Calculated properties

* freestanding Hf0.5Zr0.5O2 membrane with (111) faces and 8 cation layers, derived from the monoclinic P21/c polymorph, clean slab, Hf planes alternating with Zr planes, in-plane lattice optimized, areas referred to the as-cut slab: r²SCAN+rVV10 (remark: not checked against measurements) mean cation q_Bader (cation layer 1 from the higher-E_vac face) 2.63 e, mean cation q_Bader (cation layer 2 from the higher-E_vac face) 2.66 e, mean cation q_Bader (cation layer 3 from the higher-E_vac face) 2.66 e, mean cation q_Bader (cation layer 4 from the higher-E_vac face) 2.66 e, mean cation q_Bader (cation layer 5 from the higher-E_vac face) 2.66 e, mean cation q_Bader (cation layer 6 from the higher-E_vac face) 2.66 e
* slab model of the orthorhombic Pbcn HfO2 (010) surface (free-standing, 2 cation layers), hkl relative to a 4.9 Å × 5.7 Å × 5.2 Å cell, unpassivated: r²SCAN+rVV10 (remark: not checked against measurements) ⟨q_Bader⟩ of cations in cation layer 1 (surface layer = 1, average of both faces) 2.59 e
* a free-standing (101) film of 12 cation layers cut from monoclinic (P21/c) ZrO2, bare: r²SCAN+rVV10 (remark: not checked against measurements) ⟨q_Bader⟩ of cations in cation layer 1 (surface layer = 1, average of both faces) 2.57 e, ⟨q_Bader⟩ of cations in cation layer 2 (surface layer = 1, average of both faces) 2.66 e, ⟨q_Bader⟩ of cations in cation layer 3 (surface layer = 1, average of both faces) 2.67 e, ⟨q_Bader⟩ of cations in cation layer 4 (surface layer = 1, average of both faces) 2.67 e, ⟨q_Bader⟩ of cations in cation layer 5 (surface layer = 1, average of both faces) 2.67 e, ⟨q_Bader⟩ of cations in cation layer 6 (surface layer = 1, average of both faces) 2.67 e